First-principles data

compound & theory & remark & migration energy of the substitutional indium–rhodium vacancy complex [eV] \\
\hline
diffusive transport of indium in the bulk of rhodium & RPBE & the same calculation in r2SCAN missed its lab check & 1.74 \\